[GGA-PBEsol] SrPd5Bi2, film with its surfaces parallel to the (001) planes, about 12 Å thick (on the ordered crystal's own axes), with Pb for the outermost Bi: density of states within about 0.2 eV of the Fermi level = 0.818 states/eV per atom
[GGA-PBEsol] Ta4CoAl in P4/mcc, (101) surface, 7.8 Å film: density of states within about 0.2 eV of the Fermi level = 1.030 states/eV per atom
[r2SCAN+rVV10] monoclinic NiSi in C2/m: density of states within about 0.2 eV of the Fermi level = 0.285 states/eV per atom, mean Fermi velocity = 6.976 10⁵ m/s
[LDA] TiPdGe in P-6m2, (11-20) surface, 8.5 Å film: density of states within about 0.2 eV of the Fermi level = 0.891 states/eV per atom
[r2SCAN+SOC] tetragonal CaPdPtGe2 (100) surface in I-4m2, 8.6 Å film: density of states within about 0.2 eV of the Fermi level = 0.480 states/eV per atom
[LDA] cubic Y2PdGa (110) surface in Fm-3m, 7.4 Å film: density of states within about 0.2 eV of the Fermi level = 0.787 states/eV per atom
[HSE] tetragonal Co2Pt3Cu (101) surface in P4/mmm, 10.4 Å film: density of states within about 0.2 eV of the Fermi level = 0.335 states/eV per atom, spin polarisation near the Fermi level = -19.04 %, largest spin moment on one atom = 2.432 μB
[r²SCAN] tetragonal Fe4Pt5 (110) surface in I4/mmm, 11.4 Å film: density of states within about 0.2 eV of the Fermi level = 0.754 states/eV per atom, spin polarisation near the Fermi level = -46.55 %, largest spin moment on one atom = 3.457 μB